Computed values

Compound	System	Theory	Remark	Segregation energy from a substitutional site in bulk CoSi2 (negative if bound) [eV]
P substituting for Si at the Σ9 (221)[1-10] symmetric tilt grain boundary in fluorite CoSi2	solute replacing Si at 1.9 Å from the GB plane, coverage of 1 atom per 1.27 nm²	r²SCAN	not checked against measurements	0.05